At the GGA-PBEsol level, VNbO4 (space group Cmmm) (+0.75% uniaxial strain parallel to [001]) (remark: doubtful) shows a density of states N(E) averaged over approximately EF ± 0.2 eV of 0.590 states/eV per atom and a strain energy of 0.564 meV/atom. At the GGA-PBE level, ZrSnSe4 (space group P-4m2) (at 4 GPa) shows a density of states N(E) averaged over approximately EF ± 0.2 eV of 0.193 states/eV per atom. At the GGA-PBE level, Sn2Mn5ScC2 (space group I4/mmm) (under biaxial strain of -1.5% in the (110) plane) (remark: doubtful) shows a density of states N(E) averaged over approximately EF ± 0.2 eV of 0.758 states/eV per atom. At the r2SCAN meta-GGA level, Sn4Pb (space group I-4m2) (remark: doubtful) shows a density of states N(E) averaged over approximately EF ± 0.2 eV of 0.087 states/eV per atom. In the lab, MnSi (P213) shows an ordered moment of 0.4 μB (B20, for Mn, approximate, low-temperature helical phase). According to GGA-PBEsol, B20 MnSi (space group P213) has a density of states N(E) averaged over approximately EF ± 0.2 eV of 0.660 states/eV per atom, an electron spin polarization in an energy window around EF of -47.21 % and a largest atomic spin magnetic moment of 1.020 μB. At the DFT-LDA level, Co3Ir (space group Pmm2) shows a density of states N(E) averaged over approximately EF ± 0.2 eV of 1.239 states/eV per atom, an electron spin polarization in an energy window around EF of -6.77 % and a largest atomic spin magnetic moment of 1.723 μB. At the revTPSS level, rock-salt scandium nitride (space group Fm-3m) shows a density of states N(E) averaged over approximately EF ± 0.2 eV of 0.023 states/eV per atom. At the r2SCAN meta-GGA level, TlGaCr4C2 (space group P-6m2) shows a density of states N(E) averaged over approximately EF ± 0.2 eV of 0.888 states/eV per atom.